Simulation summary

crystal & symmetry & case & method & remark & result \\
\hline
Cd3Zn3SeTe5 & P2/m & under an applied pressure of 1.5 GPa & r²SCAN & - & density of states within about 0.4 eV of the Fermi level 0.312 states/eV per atom \\
PdSnSe4 & P21/c & - & HSE06 & - & density of states within about 0.4 eV of the Fermi level 0.252 states/eV per atom \\
TiMoGe & Pnma & under an applied pressure of 2.5 GPa & OFR2 & - & density of states within about 0.4 eV of the Fermi level 0.522 states/eV per atom \\
CuGaO2 (copper gallium oxide) & Fdd2 & - & r²SCAN-L & doubtful: the average over energy may be far from the value at the Fermi level itself, and can even change the other way & density of states within about 0.4 eV of the Fermi level 0.694 states/eV per atom \\
HfZr2TiN4 & Pmmm & - & PBEsol & - & density of states within about 0.4 eV of the Fermi level 0.349 states/eV per atom \\
PuPd2Si2 & I4/mmm & +2.4% biaxial strain in the (110) plane & HSE06 & - & density of states within about 0.4 eV of the Fermi level 0.432 states/eV per atom \\
PtZnPb2O6 & R3 & R3 ordering, 47% unlike pairs & PBEsol & - & density of states within about 0.4 eV of the Fermi level 0.216 states/eV per atom; energy relative to the R3 order with 68% unlike pairs 13.38 meV/atom \\
Ti3C2Si MAX phase & - & - & TASK & - & density of states within about 0.4 eV of the Fermi level 0.290 states/eV per atom \\
Sn13C & I-4m2 & - & LDA & - & density of states within about 0.4 eV of the Fermi level 0.206 states/eV per atom \\
Ta7Cu6 & R-3m & +1.5% biaxial strain in the (0001) plane, other dimensions held & PBEsol & - & density of states within about 0.4 eV of the Fermi level 0.789 states/eV per atom; energy relative to the unstrained cell 9.158 meV/atom; mean in-plane stress, positive in tension 6.619 GPa \\
Fe3AlSiGe & P4/mmm & - & LDA & - & density of states within about 0.4 eV of the Fermi level 0.670 states/eV per atom \\
CoCuAl4O8 & F-43m & - & r²SCAN+rVV10 & - & density of states within about 0.4 eV of the Fermi level 0.401 states/eV per atom; spin polarisation near the Fermi level -97.82 %; largest spin moment on one atom 2.635 μB \\
Mn3GaVSe8 & R3m & - & rMS-RPBEl & doubtful & density of states within about 0.4 eV of the Fermi level 0.286 states/eV per atom; spin polarisation near the Fermi level 45.51 %; largest spin moment on one atom 2.908 μB \\
W2Mo2NbCrC6 & Cm & -1.2% biaxial strain in the (001) plane & TASK & - & density of states within about 0.4 eV of the Fermi level 0.312 states/eV per atom \\
InGa2Sb3As6 & P3m1 & at the lattice parameters of InGa2Al3As6 & r²SCAN & - & density of states within about 0.4 eV of the Fermi level 0.387 states/eV per atom \\
Sr2Ca2Sn3GeN4 & Pm & - & LDA & - & density of states within about 0.4 eV of the Fermi level 0.200 states/eV per atom \\